First-principles data

aqueous conversion of [Zn(C7H6N2)(H2O)5]²⁺ (octahedral, singlet, ligand bound by 1 ring N, protonated at ring N) to [Zn(C7H6N2)(H2O)3]²⁺ (tetrahedral, singlet, ligand bound by 1 ring N, protonated at ring N), balanced by liquid water; ligand, in any protonation state: benzimidazole by LC-ωPBE-D3(BJ)/SMD//B3LYP-D4 with no outer waters (remark: not checked against measurements) → standard Gibbs energy change (ΔG°, 25 °C) 4.6 kJ mol⁻¹
the aqueous conversion of [Co(C5H7O2)(H2O)4]⁺ (octahedral, quartet, ligand bound by 2 carbonyl O) to [Co(C5H7O2)(H2O)3]⁺ (trigonal bipyramidal, quartet, ligand bound by 2 carbonyl O), balanced by liquid water; ligand, in any protonation state: acetylacetonate by PBE0-D3(BJ)/SMD//B3LYP-D4 with no outer waters (remark: not checked against measurements) → standard Gibbs energy change (ΔG°, 25 °C) 6.9 kJ mol⁻¹
aqueous conversion of [In(C3H4N2)(OH)(H2O)4]²⁺ (octahedral, singlet, ligand bound by 1 ring N, protonated at ring N) to [In(C3H4N2)(OH)(H2O)5]²⁺ (pentagonal bipyramidal, singlet, ligand bound by 1 ring N, protonated at ring N), balanced by liquid water; ligand, in any protonation state: imidazole by PBE0-D3(BJ)/SMD//B3LYP-D4 with no outer waters (remark: not checked against measurements) → standard Gibbs energy change (ΔG°, 25 °C) 20.1 kJ mol⁻¹
the aqueous conversion of [Co(C2H3N3)(H2O)5]²⁺ (octahedral, quartet, ligand bound by 1 ring N, protonated at ring N) to [Co(C2H3N3)(H2O)4]²⁺ (trigonal bipyramidal, quartet, ligand bound by 1 ring N, protonated at ring N), balanced by liquid water; ligand, in any protonation state: 1,2,4-triazole by PBE0-D3(BJ)/SMD//B3LYP-D4 with no outer waters (remark: not checked against measurements) → standard Gibbs energy change (ΔG°, 25 °C) 22.4 kJ mol⁻¹
aqueous conversion of [Ru(HO2)(OH)3(H2O)2] (octahedral, triplet, ligand bound by 1 O, protonated at O) to [Ru(HO2)(OH)3(H2O)] (trigonal bipyramidal, singlet, ligand bound by 1 O, protonated at O), balanced by liquid water; ligand, in any protonation state: peroxide by PBE0-D3(BJ)/SMD//B3LYP-D4 with no outer waters (remark: not checked against measurements) → standard Gibbs energy change (ΔG°, 25 °C) -2.2 kJ mol⁻¹
the aqueous conversion of [Cu(NH2OH)2(H2O)]⁺ (T-shaped, singlet, ligand bound by 2 amine N, protonated at O on N ×2) to [Cu(NH2OH)2]⁺ (linear, singlet, ligand bound by 2 amine N, protonated at O on N ×2), balanced by liquid water; ligand, in any protonation state: hydroxylamine by LC-ωPBE-D3(BJ)/SMD//B3LYP-D4 with no outer waters (remark: not checked against measurements) → standard Gibbs energy change (ΔG°, 25 °C) 2.4 kJ mol⁻¹
aqueous conversion of [NbO(C2O4)(OH)(H2O)2] (distorted octahedral, singlet, ligand bound by 2 carboxyl O) to [NbO(C2HO4)(OH)2(H2O)2] (octahedral, singlet, ligand bound by 1 carboxyl O, protonated at carboxyl O), balanced by liquid water; ligand, in any protonation state: oxalate by ωB97M-V/SMD//B3LYP-D4 with no outer waters (remark: not checked against measurements) → standard Gibbs energy change (ΔG°, 25 °C) 18.1 kJ mol⁻¹
the aqueous conversion of [Ba(C6H5O7)(H2O)5]⁻ (distorted dodecahedral, singlet, ligand bound by 1 alcohol OH and 2 carboxyl O, protonated at coordinated alcohol O) to [Ba(C6H5O7)(H2O)7]⁻ (capped square antiprismatic, singlet, ligand bound by 2 carboxyl O, protonated at alcohol O), balanced by liquid water; ligand, in any protonation state: citrate by LC-ωPBE-D3(BJ)/SMD//B3LYP-D4 with no outer waters (remark: not checked against measurements) → standard Gibbs energy change (ΔG°, 25 °C) 38.6 kJ mol⁻¹
aqueous conversion of [Fe(C2H5O7P2)(OH)(H2O)3]⁻ (octahedral, sextet, ligand bound by 2 phosphoryl O, protonated at alcohol O and phosphoryl O) to [Fe(C2H6O7P2)(OH)2(H2O)2]⁻ (octahedral, sextet, ligand bound by 2 phosphoryl O, protonated at alcohol O and phosphoryl O ×2), balanced by liquid water; ligand, in any protonation state: 1-hydroxyethane-1,1-diphosphonate by r2SCAN-D4/SMD//B3LYP-D4 with no outer waters (remark: not checked against measurements) → standard Gibbs energy change (ΔG°, 25 °C) 21.2 kJ mol⁻¹
the aqueous conversion of [TaO(C2H4NO2)(OH)3]⁻ (octahedral, singlet, ligand bound by 1 amine N and 1 carboxyl O) to [Ta(C2H4NO2)(OH)5]⁻ (pentagonal bipyramidal, singlet, ligand bound by 1 amine N and 1 carboxyl O), balanced by liquid water; ligand, in any protonation state: glycinate by ωB97M-V/SMD//B3LYP-D4 with 12 explicit outer waters and a learned potential's vibrations (remark: not checked against measurements; unsure by about 10 kJ/mol) → standard Gibbs energy change (ΔG°, 25 °C) 16.0 kJ mol⁻¹
the aqueous conversion of [Ta(C5HF6O2)(OH)4] (distorted octahedral, singlet, ligand bound by 2 carbonyl O) to [Ta(C5HF6O2)(OH)4(H2O)] (octahedral, singlet, ligand bound by 1 carbonyl O), balanced by liquid water; ligand, in any protonation state: hexafluoroacetylacetonate by LC-ωPBE-D3(BJ)/SMD//B3LYP-D4 with no outer waters (remark: not checked against measurements) → standard Gibbs energy change (ΔG°, 25 °C) 26.8 kJ mol⁻¹
the aqueous conversion of C4H7NO4 (singlet, closed by a hydrogen bond from an acidic OH to another of its oxygens, protonated at amine N and carboxyl O) to C4H7NO4 (singlet, protonated at amine N and carboxyl O), ligand, in any protonation state: L-aspartate by LC-ωPBE-D3(BJ)/SMD//B3LYP-D4 with no outer waters (remark: not checked against measurements) → standard Gibbs energy change (ΔG°, 25 °C) 8.9 kJ mol⁻¹
the aqueous conversion of [MoOCl2(H2O)3] (distorted octahedral, singlet) to [MoOCl2(H2O)2] (trigonal bipyramidal, singlet), balanced by liquid water by ωB97M-V/SMD//B3LYP-D4 with no outer waters (remark: not checked against measurements) → standard Gibbs energy change (ΔG°, 25 °C) 7.1 kJ mol⁻¹
aqueous conversion of [Cu(NH3)2(OH)(H2O)2]⁺ (square pyramidal, doublet) to [Cu(NH3)2(OH)(H2O)]⁺ (square planar, doublet), mass-balanced with liquid-phase water by LC-ωPBE-D3(BJ)/SMD//B3LYP-D4 with no outer waters (remark: not checked against measurements) → standard Gibbs energy change (ΔG°, 25 °C) -5.5 kJ mol⁻¹
aqueous conversion of [WO2(C6H4NO2)(OH)(H2O)] (distorted octahedral, singlet, ligand bound by 1 carboxyl O and 1 ring N) to [WO2(C6H4NO2)(OH)] (trigonal bipyramidal, singlet, ligand bound by 1 carboxyl O and 1 ring N), balanced by liquid water; ligand, in any protonation state: picolinate by ωB97M-V/SMD//B3LYP-D4 with no outer waters (remark: not checked against measurements) → standard Gibbs energy change (ΔG°, 25 °C) 20.5 kJ mol⁻¹
aqueous conversion of [Cu(C5H7NO4)(H2O)3] (square pyramidal, doublet, ligand bound by 1 amine N and 1 carboxyl O) to [Cu(C5H7NO4)(H2O)2] (square pyramidal, doublet, ligand bound by 1 amine N and 2 carboxyl O), balanced by liquid water; ligand, in any protonation state: L-glutamate by LC-ωPBE-D3(BJ)/SMD//B3LYP-D4 with no outer waters (remark: not checked against measurements) → standard Gibbs energy change (ΔG°, 25 °C) -0.3 kJ mol⁻¹